Computed values

Na<sub>2</sub>PtTe (Cmcm, No. 63) by rev-vdW-DF2 → net magnetic moment 0.00 μB/atom
GaTa(BO3)2 (R-3) by r²SCAN → net magnetic moment 0.00 μB/atom
ScWC<sub>2</sub> (R-3m, No. 166) by GGA-PBE → net magnetic moment 0.00 μB/atom
strontium disulfide (SrS<sub>2</sub>) (I4/mcm, No. 140) by r²SCAN → net magnetic moment 0.00 μB/atom
chromium antimonate (CrSbO<sub>4</sub>) (Cmmm, No. 65) by r2SCAN+U+rVV10 → net magnetic moment 0.00 μB/atom
Ca<sub>3</sub>Bi (Pm-3m, No. 221) by GGA-PBE → net magnetic moment 0.00 μB/atom
Cl<sub>2</sub>·H<sub>2</sub>O (P2/c, No. 13) by r2SCAN+D4 → net magnetic moment 0.00 μB/atom
RbRuI<sub>3</sub> (P6<sub>3</sub>/mmc, No. 194) by r²SCAN → net magnetic moment 0.00 μB/atom